gaseous InH(NH2)2⁻, doublet, anion of: diamidohydridoindium
functional: ωB97X-D3(BJ)
In Hirshfeld charge: 0.02 e
Hirshfeld partial charge on the terminal hydrogen bound to the central indium: -0.22 e
Hirshfeld fragment charge of each amide (NH2) ligand: -0.40 e
Hirshfeld spin on In: 0.71
Hirshfeld spin density on the terminal H of the central In atom: 0.09
spin population on each amido ligand from Hirshfeld analysis: 0.09

gaseous In(Me-amd), name: (N,N'-dimethylacetamidinato)indium
functional: ωB97X-D3(BJ)
In Hirshfeld charge: 0.26 e
Hirshfeld charge on the N,N'-dimethylacetamidinato ligand: -0.26 e

gaseous InMe2Br⁻, doublet, anion of: bromodimethylindium
functional: ωB97X-D3(BJ)
In Hirshfeld charge: 0.14 e
Hirshfeld charge on each CH3 ligand: -0.33 e
Br Hirshfeld charge: -0.48 e
Hirshfeld spin on In: 0.71
Hirshfeld spin population per CH3 ligand: 0.12
Hirshfeld spin on Br: 0.06

gaseous InHBr⁻, singlet, anion of: bromohydridoindium
functional: ωB97X-D3(BJ)
In Hirshfeld charge: -0.18 e
H Hirshfeld charge: -0.28 e
Br Hirshfeld charge: -0.54 e

gaseous InEt(hmds), name: (bis(trimethylsilyl)amido)(ethyl)indium
functional: ωB97X-D3(BJ)
In Hirshfeld charge: 0.39 e
Hirshfeld partial charge on the ethyl (Et) ligand: -0.11 e
Hirshfeld charge on the bis(trimethylsilyl)amido ligand: -0.27 e
Hirshfeld spin on In: 0.62
net Hirshfeld spin population (α − β) on CH2CH3: 0.25
Hirshfeld spin population on the bis(trimethylsilyl)amido ligand: 0.13

gaseous InH(NH3)⁻, doublet, in loosely held pieces, anion of: amminehydridoindium
functional: ωB97X-D3(BJ)
In Hirshfeld charge: -0.66 e
Hirshfeld spin on In: 0.93

gaseous InMe(acac), name: (acetylacetonato)(methyl)indium
functional: ωB97X-D3(BJ)
In Hirshfeld charge: 0.40 e
total Hirshfeld charge of the methyl group: -0.15 e
sum of Hirshfeld atomic charges over the acetylacetonate ligand: -0.26 e
Hirshfeld spin on In: 0.71
Hirshfeld spin population ρs(CH₃): 0.21
Hirshfeld spin population on the acetylacetonato ligand: 0.08

gaseous InHCl⁺, singlet, cation of: chlorohydridoindium
functional: ωB97X-D3(BJ)
In Hirshfeld charge: 1.02 e
H Hirshfeld charge: 0.02 e
Cl Hirshfeld charge: -0.04 e